[PBEsol] BaGa3In [No. 107]: density of states within about 0.2 eV of the Fermi level = 0.323 states/eV per atom
[HISS] Co2Ga3 [No. 164]: elastic constant C33 = 362.4 GPa, elastic constant C44 = 56.54 GPa, Poisson's ratio (Hill average) = 0.315, longitudinal speed of sound in a polycrystal = 5.689 km/s, transverse speed of sound in a polycrystal = 2.959 km/s, elastic Debye temperature = 419.2 K
[PBEsol] MnPtO4 [No. 109] (remark: not the ground state): volume = 10.0 Å³/atom
[HSE06] Mg2ZnO3 [No. 71]: calculated band gap = 2.96 eV